Computed values

r²SCAN+rVV10 shifted to the HSE06 gap predicts that BaCuSbTe3 [P21/m, No. 11] has a refractive index at 589 nm for light polarized at 28° to a of 4.12, an index of refraction for b-polarized light (589 nm) of 4.56 and a refractive index at 42° from [001] at a wavelength of 589 nm of 5.00.

r²SCAN shifted to the HSE06 gap predicts that Sn3O4 [Pbam] has a n (E ∥ a, λ = 589 nm) of 2.23, an index of refraction for b-polarized light (589 nm) of 2.41 and a refractive index for 589 nm light polarised parallel to the c-axis of 2.78.

r²SCAN+U shifted to the HSE06 gap gives CaCrO2I [C2/m, No. 12] a refractive index at 30° from [001] at a wavelength of 589 nm of 2.01, an index of refraction for b-polarized light (589 nm) of 2.03 and a refractive index at 589 nm for light polarized at 44° to a of 2.08.

r²SCAN+rVV10 shifted to the HSE06 gap predicts that BaAuScSe3 [P21/m, No. 11] has an index of refraction for b-polarized light (589 nm) of 3.12, a refractive index at 3° from [001] at a wavelength of 589 nm of 3.15 and a refractive index at 589 nm nearly parallel to a* of 3.28.